Simulation summary

Compound & System & Theory & Remark & Reaction enthalpy at 298 K [eV] \\
\hline
reaction MoCp2Cl2(g) + 10/3 N2O(g) → Mo(s) + 4/3 CpH(g) + 10/3 CO(g) + 10/3 N2(g) + 2 HCl(g) & - & CCSD(T) with measured sublimation enthalpies & - & -7.03 \\
reaction W(CH3)6(g) + 3 chd(g) → W(s) + 3 C6H6(g) + 6 CH4(g) & chd: 1,3-cyclohexadiene & ωB97M(2) with measured sublimation enthalpies & the same calculation in ωB97M-V missed its lab check & -7.91 \\
reaction Ti(CH3)2Cp2(g) + 11 AlH3(N(CH3)3)(g) → Al3Ti(s) + AlCp(g) + 7 AlH2(CH3)(g) + 11 N(CH3)3(g) + 9/2 H2(g) & - & ωB97M(2) with measured sublimation enthalpies and rev-vdW-DF2's formation energy of the solid & the same calculation in ωB97M-V missed its lab check & 5.82 \\
overall reaction Ti(CH$_3$CH(CH$_3$)O)4(g) + 4 SiH$_3$Cl(g) → TiSi$_2$(s) + 4 CH$_3$C(CH$_3$)O(g) + 2 SiCl$_2$(g) + 8 H$_2$(g) & - & ωB97M-V with measured sublimation enthalpies and rev-vdW-DF2's formation energy of the solid & this method missed its lab check & 6.78 \\
the reaction Ni(CH2CHCH2)2(g) + H2(g) → Ni(s) + 2 CH3CHCH2(g) & - & ωB97M-V with measured sublimation enthalpies & this method missed its lab check & -2.30 \\
deposition of solid Rh from gaseous RhF$_6$ and CH$_3$CH$_2$OH by RhF$_6$ + 3 CH$_3$CH$_2$OH → Rh + 3 CH$_3$CHO + 6 HF, with all other species gaseous & - & CCSD(T) with measured sublimation enthalpies & - & -8.51 \\